compound; space group; functional; remark; result
I4/mmm In(001) on P-3m1 PtS2(0001); -; r2SCAN+rVV10 with HSE06 band edges; this method failed a lab check: a barrier's change between two metals on one substrate; "electron Schottky barrier 0.441 eV; hole Schottky barrier 0.759 eV"
I41/amd YVO4(100) on Fm-3m GeTe(111); -; r2SCAN+rVV10 with HSE06 band edges; -; "VBO (YVO4 relative to GeTe) -4.31 eV; CBO (YVO4 relative to GeTe) -0.141 eV"
Pnnm PtO2(110) on P42/mnm SnO2(100); -; r2SCAN+rVV10 with HSE06 band edges; -; "VBO (PtO2 relative to SnO2) 0.830 eV; CBO (PtO2 relative to SnO2) 0.0902 eV"
LaNi2(110)/rhombohedral InSe(0001) interface, fit 2; -; r2SCAN+rVV10; this method failed a lab check: work of separation; separation work 1.37 J/m²
Cu2SnTe3(010)/RbCaF3(110) interface, fit 4; -; r2SCAN+rVV10; this method failed a lab check: work of separation; separation work 0.243 J/m²
TiN(100)/HoN(100) Schottky contact; -; r2SCAN+rVV10 with HSE06 band edges; "this method failed a lab check: a barrier's change between two metals on one substrate; 4f levels left out"; "electron Schottky barrier -0.221 eV; hole Schottky barrier 1.05 eV"
YPtSb(100)/BaHfN2(001) interface; -; r2SCAN+rVV10; -; "separation work 0.886 J/m²; shortest interatomic distance across the interface 2.02 Å; interface dipole 1.86 eV"
Ta(100)/hexagonal CuI(11-20) interface, fit 2; -; r2SCAN+rVV10; -; "shortest interatomic distance across the interface 2.64 Å; interface dipole -0.292 eV"
SrAl4O7; C2/c; DFT (r2SCAN); -; ΔHf -3.32 eV per atom
Mg2ZnAs2 (magnesium zinc arsenide); P3m1; r2SCAN+rVV10; -; "work of adhesion to Ag(111) (r2SCAN+rVV10) 1.13 J/m²; Wad/W_coh with Ag(111) (r²SCAN+rVV10) 0.48"
F-43m SiGe(110) on Fm-3m RbCl(110); -; r2SCAN+rVV10 with HSE06 band edges; -; "VBO (SiGe relative to RbCl) 4.22 eV; CBO (SiGe relative to RbCl) -1.07 eV"
Sc5Ge3 (scandium germanide); P63/mcm; DFT (r2SCAN); -; work of adhesion on sapphire(0001) (r2SCAN) 2.41 J/m²
Cu(100)/SrSnO3(010) Schottky contact; -; r2SCAN+rVV10 with HSE06 band edges; this method failed a lab check: a barrier's change between two metals on one substrate; "electron Schottky barrier 0.707 eV; hole Schottky barrier 2.87 eV"
CdZnTe2(100) [zincblende (110)]/InGaSb2(100) [zincblende (110)] interface; -; r2SCAN+rVV10; -; "separation work 0.978 J/m²; shortest interatomic distance across the interface 2.61 Å; interface dipole 0.0760 eV"
PbTi3O7(001)/MoSe2(0001) interface; -; r2SCAN+rVV10; -; "separation work 0.313 J/m²; shortest interatomic distance across the interface 2.85 Å; interface dipole 0.0954 eV"
Hf(0001)/Ru(10-10) interface, fit 3; -; r2SCAN+rVV10; -; "separation work 5.93 J/m²; shortest interatomic distance across the interface 2.57 Å; work function difference (Hf minus Ru) -0.226 eV"
Pd2Si(11-21)/Cu(110) interface, fit 4; -; r2SCAN+rVV10; -; "separation work 3.03 J/m²; shortest interatomic distance across the interface 2.25 Å; work function difference (Pd2Si minus Cu) 0.474 eV"
P-6m2 MoP(10-11) on I41/amd HfSiO4(100); -; r2SCAN+rVV10; -; "shortest interatomic distance across the interface 2.13 Å; interface dipole -0.110 eV"
Fm-3m Al(100) on Pnma SrRuO3(010); -; r2SCAN+rVV10; -; "separation work 3.99 J/m²; shortest interatomic distance across the interface 1.78 Å; work function difference (Al minus SrRuO3) -0.475 eV"
WSeS/Sb2Te3 bilayer; -; r2SCAN+rVV10 with HSE06 band edges; this method failed a lab check: barrier for holes; VBO (Sb2Te3 relative to WSeS) 0.701 eV
Fe3C(110)/KYS2(10-14) Schottky contact; -; r2SCAN+rVV10 with HSE06 band edges; this method failed a lab check: a barrier's change between two metals on one substrate; "electron Schottky barrier 0.995 eV; hole Schottky barrier 2.26 eV"
GaSb(110) contacted by Sn; -; DFT (r2SCAN); -; interface energy per unit area 0.351 J/m²
HfB2(0001)/CaSO4(001) interface; -; r2SCAN+rVV10; -; "shortest interatomic distance across the interface 2.17 Å; interface dipole 1.81 eV"
InVO4(001)/Ge3N4(10-10) interface; -; r2SCAN+rVV10; -; "separation work 1.69 J/m²; shortest interatomic distance across the interface 1.76 Å; interface dipole 0.598 eV"
BaSe3(100)/InSe(0001) [P-6m2] junction; -; r2SCAN+rVV10 with HSE06 band edges; -; "VBO (BaSe3 relative to InSe) -0.113 eV; CBO (BaSe3 relative to InSe) 0.643 eV"
AlSb/AlAs0.1875Sb0.8125 on In0.3125Ga0.6875Sb(001); -; HSE06 + SOC; -; "CBO (AlAs0.1875Sb0.8125 relative to AlSb) -0.186 eV; VBO (AlSb relative to AlAs0.1875Sb0.8125) 0.00829 eV; theoretical band gap of AlSb 1.41 eV; theoretical band gap of AlAs0.1875Sb0.8125 1.23 eV"
Fm-3m Rh2P(110) on Fd-3m La2Hf2O7(110); -; r2SCAN+rVV10; this method failed a lab check: work of separation; separation work 0.888 J/m²
ScSi(010)/Bi2O3(10-1) interface; -; r2SCAN+rVV10; -; "shortest interatomic distance across the interface 1.89 Å; interface dipole -0.761 eV"
Cmcm HfGe2(010) on P4/nmm WO3(001); -; r2SCAN+rVV10; this method failed a lab check: work of separation; separation work 1.78 J/m²
ZrRh3(100)/BaO(100) interface, fit 2; -; r2SCAN+rVV10; -; "shortest interatomic distance across the interface 2.12 Å; interface dipole 3.00 eV"
Ga0.375In0.625As/In0.4375Al0.5625As0.75Sb0.25 heterojunction, strained to In0.5Al0.5As (001); -; HSE06 + SOC; -; "CBO (In0.4375Al0.5625As0.75Sb0.25 relative to Ga0.375In0.625As) 0.735 eV; VBO (Ga0.375In0.625As relative to In0.4375Al0.5625As0.75Sb0.25) -0.0252 eV; theoretical band gap of Ga0.375In0.625As 0.540 eV; theoretical band gap of In0.4375Al0.5625As0.75Sb0.25 1.25 eV"
Ga(111)/cubic GeTe(110) interface; -; r2SCAN+rVV10; -; "shortest interatomic distance across the interface 2.66 Å; interface dipole -0.213 eV"